Simulation summary

ordered W₀.₅Mo₀.₅N [Pmm2], (001)-plane biaxial strain: +2% | PET-OMAD-S (machine-learned potential) | E_strain 14.84 meV atom⁻¹ | ⟨σ∥⟩ (tension positive) 12.00 GPa